Q: What does r²SCAN with HSE06 band edges give for F vacancy in Cd(HF)(AsF6)2 (space group P21/c) (site 4e at 0.35 0.72 0.16) (remark: From another starting structure this defect rearranged the whole cell, so a lower form exists, its energies are upper limits, and its levels may be wrong)?
A: The (+/0) CTL above the VBM is 4.37 eV, the (+/0) CTL below the CBM is 2.62 eV, the (0/-) CTL above the VBM is 4.81 eV and the (0/-) CTL below the CBM is 2.18 eV.